[r²SCAN] Rh2ZrIn in Fm-3m, #225: 4d-projected electron count per Rh site in the occupied bands = 8.4, band center ε_4d − E_F of occupied Rh states = -2.96 eV, 4d-projected electron count per Zr site in the occupied bands = 2.8, band center ε_4d − E_F of occupied Zr states = -3.20 eV, 5s-projected electron count per In site in the occupied bands = 1.1, band center ε_5s − E_F of occupied In states = -6.89 eV
[r2SCAN+rVV10] C18H22Cl4N6O4Pt in P-1, #2: 5d-projected electron count per Pt site in the occupied bands = 7.9, barycentre of the filled part of the Pt 5d band referenced to the valence band edge E_v = -3.58 eV, 2p-projected electron count per C site in the occupied bands = 2.8, barycentre of the filled part of the C 2p band referenced to the valence band edge E_v = -4.69 eV, 2p-projected electron count per O site in the occupied bands = 4.3, barycentre of the filled part of the O 2p band referenced to the valence band edge E_v = -3.54 eV
[r²SCAN] Ca2Zn7Ga in P-4m2, #115: 3d-projected electron count per Zn site in the occupied bands = 10, band center ε_3d − E_F of occupied Zn states = -7.48 eV, 4s-projected electron count per Ga site in the occupied bands = 1.6, band center ε_4s − E_F of occupied Ga states = -6.34 eV, 4p-projected electron count per Ga site in the occupied bands = 3.5, band center ε_4p − E_F of occupied Ga states = -2.74 eV
[r2SCAN+rVV10] Sr2SnGeN in P2_1/m, #11: 5s-projected electron count per Sn site in the occupied bands = 1.6, band center ε_5s − E_F of occupied Sn states = -7.32 eV, 5p-projected electron count per Sn site in the occupied bands = 3.3, band center ε_5p − E_F of occupied Sn states = -2.31 eV, 4s-projected electron count per Ge site in the occupied bands = 1.3, band center ε_4s − E_F of occupied Ge states = -9.06 eV
[r²SCAN] BaCuAuP in P4/nmm, #129: 5p-projected electron count per Ba site in the occupied bands = 6.0, band center ε_5p − E_F of occupied Ba states = -13.58 eV, 3d-projected electron count per Cu site in the occupied bands = 9.7, band center ε_3d − E_F of occupied Cu states = -3.07 eV, 5d-projected electron count per Au site in the occupied bands = 9.8, band center ε_5d − E_F of occupied Au states = -4.32 eV
[r2SCAN+U] Mn2V2O7 in P2_1/c, #14: 3d-projected electron count per Mn site in the occupied bands = 5.1, barycentre of the filled part of the Mn 3d band referenced to the valence band edge E_v = -2.47 eV, 3d-projected electron count per V site in the occupied bands = 2.9, barycentre of the filled part of the V 3d band referenced to the valence band edge E_v = -4.53 eV, 2p-projected electron count per O site in the occupied bands = 4.9, barycentre of the filled part of the O 2p band referenced to the valence band edge E_v = -3.67 eV
[r2SCAN+rVV10] CrS6F2 in C2/m, #12: 3d-projected electron count per Cr site in the occupied bands = 4.3, barycentre of the filled part of the Cr 3d band referenced to the valence band edge E_v = -1.92 eV, 3p-projected electron count per S site in the occupied bands = 3.7, barycentre of the filled part of the S 3p band referenced to the valence band edge E_v = -4.38 eV, 2p-projected electron count per F site in the occupied bands = 5.7, barycentre of the filled part of the F 2p band referenced to the valence band edge E_v = -5.48 eV
[r2SCAN+rVV10] K3AuSe13 in P2/c, #13: 3p-projected electron count per K site in the occupied bands = 6.0, barycentre of the filled part of the K 3p band referenced to the valence band edge E_v = -13.50 eV, 5d-projected electron count per Au site in the occupied bands = 9.4, barycentre of the filled part of the Au 5d band referenced to the valence band edge E_v = -4.53 eV, 4p-projected electron count per Se site in the occupied bands = 4.3, barycentre of the filled part of the Se 4p band referenced to the valence band edge E_v = -2.91 eV
[r²SCAN] ordered TiMnFeGe0.5Si0.5 in P-4m2, #115: 3d-projected electron count per Ti site in the occupied bands = 3.1, band center ε_3d − E_F of occupied Ti states = -2.20 eV, 3d-projected electron count per Mn site in the occupied bands = 5.8, band center ε_3d − E_F of occupied Mn states = -2.97 eV, 3d-projected electron count per Fe site in the occupied bands = 6.8, band center ε_3d − E_F of occupied Fe states = -2.62 eV
[r²SCAN] Ba2PtHfO6 in Fm-3m, #225: 5p-projected electron count per Ba site in the occupied bands = 5.9, barycentre of the filled part of the Ba 5p band referenced to the valence band edge E_v = -11.07 eV, 5d-projected electron count per Pt site in the occupied bands = 7.6, barycentre of the filled part of the Pt 5d band referenced to the valence band edge E_v = -3.85 eV, 5d-projected electron count per Hf site in the occupied bands = 1.9, barycentre of the filled part of the Hf 5d band referenced to the valence band edge E_v = -3.83 eV
[r²SCAN] Pt2AuZn6 in C2/m, #12: 5d-projected electron count per Pt site in the occupied bands = 9.4, band center ε_5d − E_F of occupied Pt states = -3.62 eV, 5d-projected electron count per Au site in the occupied bands = 9.7, band center ε_5d − E_F of occupied Au states = -5.37 eV, 3d-projected electron count per Zn site in the occupied bands = 10, band center ε_3d − E_F of occupied Zn states = -7.82 eV
[r²SCAN] SrPtGe2 in Cmcm, #63: 5d-projected electron count per Pt site in the occupied bands = 9.0, band center ε_5d − E_F of occupied Pt states = -3.91 eV, 4s-projected electron count per Ge site in the occupied bands = 1.5, band center ε_4s − E_F of occupied Ge states = -8.74 eV, 4p-projected electron count per Ge site in the occupied bands = 3.0, band center ε_4p − E_F of occupied Ge states = -3.16 eV
[r²SCAN] Hf2ZrNi2Pt2As4 in Pm, #6: 5d-projected electron count per Hf site in the occupied bands = 3.1, band center ε_5d − E_F of occupied Hf states = -3.41 eV, 4d-projected electron count per Zr site in the occupied bands = 3.1, band center ε_4d − E_F of occupied Zr states = -3.23 eV, 3d-projected electron count per Ni site in the occupied bands = 8.9, band center ε_3d − E_F of occupied Ni states = -2.40 eV
[r²SCAN] Zr6In2C in P4/mmm, #123: 4d-projected electron count per Zr site in the occupied bands = 3.0, band center ε_4d − E_F of occupied Zr states = -1.86 eV, 5s-projected electron count per In site in the occupied bands = 1.1, band center ε_5s − E_F of occupied In states = -6.40 eV, 5p-projected electron count per In site in the occupied bands = 2.5, band center ε_5p − E_F of occupied In states = -2.39 eV
[r2SCAN+rVV10] Rb3LaPu2S6 in C2/m, #12: 5f-projected electron count per Pu site in the occupied bands = 5.3, barycentre of the filled part of the Pu 5f band referenced to the valence band edge E_v = -0.68 eV, 3p-projected electron count per S site in the occupied bands = 4.8, barycentre of the filled part of the S 3p band referenced to the valence band edge E_v = -2.68 eV
[r2SCAN+rVV10] C6H8CdI2N4 in C2/c: 1s-projected electron count per H site in the occupied bands = 0.7, barycentre of the filled part of the H 1s band referenced to the valence band edge E_v = -7.33 eV, 5p-projected electron count per I site in the occupied bands = 5.6, barycentre of the filled part of the I 5p band referenced to the valence band edge E_v = -1.19 eV